Computed values

Q: What does harmonic transition-state theory on RPBE//rev-vdW-DF2 give for Ru(acac)2(CO)2* → Ru(acac)(CO)2* + acac* (acac = acetylacetonate) on Ru(0001) with a preadsorbed CO layer of 5.7 per nm² (1.59 nm² cell, acac: acetylacetonate) (remark: a lower path may have been missed; any barrier to entering the layer is left out; DFT didn't follow the whole path; may be too fast, as any rise to the separated fragments isn't counted)?
A: The common logarithm of the reaction probability per surface collision from the gas phase at 300 °C, layer blocking not included is -33.6.

Task: estimate the harmonic transition-state theory on rev-vdW-DF2 result for the reaction SiH3N(CH3)2* → SiH2N(CH3)2* + H* on Si-terminated NiSi2(111) precovered with 1.7 PF3 per nm² (1.15 nm² cell) (remark: this method missed its lab check on clean surfaces' barriers; the barrier may be too high, as the path starts above the reactants' lowest state; the saddle has no imaginary mode on a rigid slab; any barrier to entering the layer is left out; may be too fast, as any rise to the separated fragments isn't counted).
Answer: common logarithm of the reaction probability per surface collision from the gas phase at 300 °C, layer blocking not included -0.1

Q: What does harmonic transition-state theory on r2SCAN+rVV10//rev-vdW-DF2 give for transfer of a (CH3)3CN ligand from adsorbed Mo((CH3)3CN)2(N(CH3)2)2 to the Mo(321) surface, giving Mo((CH3)3CN)(N(CH3)2)2* + (CH3)3CN*, with 16.2 B atoms per nm² already adsorbed (1.67 nm² cell) (remark: the same calculation in rev-vdW-DF2 missed its lab check on clean surfaces' barriers; the barrier may be far too high, as the path may not begin at the reactant's lowest pose; the surface itself rearranges; only an estimate, as no saddle converged; may be too fast, as any rise to the separated fragments isn't counted)?
A: The log₁₀ of the surface reaction probability per collision from the gas phase at 300 °C is 0.0.

Task: estimate the harmonic transition-state theory on rev-vdW-DF2 result for RhH(PF3)4* dissociation into RhH(PF3)3* and PF3* on Rh(111) with 5.7 preadsorbed NH per nm² (1.57 nm² cell) (remark: this method missed its lab check on clean surfaces' barriers; any barrier to entering the layer is left out; may be too fast, as any rise to the separated fragments isn't counted).
Answer: common logarithm of the reaction probability per surface collision from the gas phase at 300 °C, layer blocking not included -0.4